First-principles data

Within DFT (r2SCAN), Ge substituting for Ti (14-fold site) in Ti (P6/mmm) (1 in 36) is found to have a substitution energy of -1.02 eV.

BaSrCaLaTe4 (P2/m) was studied in r²SCAN+SOC, where its formation energy equals -1.93 eV per atom.

In substituting for Sn (site 2 of 4) in Sn4SiGe5 (Cm) (1 in 12) was studied in hybrid DFT (HSE06), where its density of states within about 0.4 eV of the Fermi level equals 0.099 states/eV per atom.

the monoclinic Ti₂Nb₃Ru₅(100) surface (No. 12) (film thickness 12.9 Å) was studied in hybrid DFT (HSE06), where its density of states within about 0.2 eV of the Fermi level equals 0.520 states/eV per atom.

Within hybrid DFT (HSE06), Mg2Si (Fm-3m) (remark: doubtful) is found to have a refractive index at 193 nm of 0.490. Experimentally, it has a refractive index of 4 (at 550 nm, approximate value).

Within hybrid DFT (HSE06), Pd substituting for Ni (4-fold site) in Ca2Ni3GaSi4 (C222) (1 in 9) is found to have a density of states within about 0.4 eV of the Fermi level of 0.291 states/eV per atom.

Within PET-MAD-S 1.6+D3(BJ) (machine-learned potential), the monoclinic CdSnAsSb(010) surface (No. 9) (film thickness 9.0 Å) is found to have a surface energy of 0.61 J/m².

Co2CuAl3 (P4/mmm) was studied in DFT (r2SCAN), where its lattice constant a equals 2.824 Å and its lattice constant c equals 8.866 Å.

Within HISS, trigonal MgY₂Rh₃ (No. 164) is found to have a density of states within about 0.4 eV of the Fermi level of 0.241 states/eV per atom.

Within DFT (PBEsol), the (100) surface of CaMgIn (P4/nmm) (17.8 Å film) is found to have a surface energy of 0.80 J/m².

Within hybrid DFT (HSE06), Ge substituting for P (site 2 of 2) in In4Ga3P2As5 (Cm) (1 in 6) is found to have a calculated widest gap near the Fermi level of 0.484 eV and a calculated gap between filled and empty levels of 0.000 eV.

Within DFT (r2SCAN), orthorhombic ordered Mg₀.₅Cd₀.₅B₂ (No. 47) (remark: doubtful) is found to have an energy of mixing from MgB2 and CdB2 in the P6/mmm structure of 17.00 meV/atom.

Within DFT (r2SCAN), a neutral hydrogen interstitial (Hᵢ) in trigonal TlCdSbBr₆ (No. 149) (27 atoms/cell) is found to have a net spin moment of the cell of 1 μB and a largest spin moment on one atom of 0.457 μB.

A neutral Nb vacancy (site 3 of 3) in ZrNb3C3 (R3m) (28-atom cell) was studied in DFT (r2SCAN), where its density of states within about 0.4 eV of the Fermi level equals 0.492 states/eV per atom.

Within PET-OMat-S+D3(BJ) (machine-learned potential), monoclinic HfS₂Br₂ (No. 12) is found to have a lowest optical phonon at the zone centre (negative if imaginary) of 64.84 cm⁻¹.

A sheet of PtTa2S4Se2 (C2/m) (1 layer) was studied in r²SCAN+D3(BJ), where its cleavage energy equals 0.44 J/m².

hexagonal ErH₃O₃ (No. 176) was studied in optPBE-vdW (remark: not the ground state), where its largest spin moment on one atom equals 2.880 μB.

the triclinic PdSeI₂(010) surface (No. 2) (film thickness 19.0 Å) was studied in DFT (PBEsol), where its surface energy equals 0.43 J/m².

monoclinic CoPt₃Ni₂Al₅Cd (No. 12) (close dopant pair) was studied in HISS (remark: not the ground state; doubtful: it includes the strain energy of another functional's geometry), where its interaction energy of the pair (negative for attraction) equals -0.029 eV.

Within AM05, trigonal ordered Sn₀.₅Si₀.₃₇₅Ge₀.₁₂₅ (No. 156) (remark: doubtful: it includes the strain energy of another functional's geometry) is found to have a formation energy of 0.09 eV per atom.

monoclinic scandium digermanide (ScGe₂) (No. 15) was studied in DFT (PBEsol), where its density of states within about 0.4 eV of the Fermi level equals 0.398 states/eV per atom.

tetragonal BaSrZr₂O₆ (No. 121) was studied in DFT (PBEsol), where its electron effective mass equals 0.70 electron masses.

Within rev-vdW-DF2, the trigonal AgAuCuSn(112̄0) surface (No. 156) (film thickness 4.2 Å) (remark: doubtful: it includes the strain energy of another functional's geometry) is found to have a surface energy of 0.84 J/m².

Phosphorus substituting for nitrogen (P_N) (next to 3 Al and 3 In) in rhombohedral Sc₂InAlN₄ (No. 160) (1 in every 16 substituted) was studied in DFT (r2SCAN), where its lattice constant a equals 3.191 Å, its lattice constant c equals 31.07 Å, its mean distance from the doped site to its 6 nearest neighbours equals 2.394 Å and its change in volume per atom equals 4.590 %.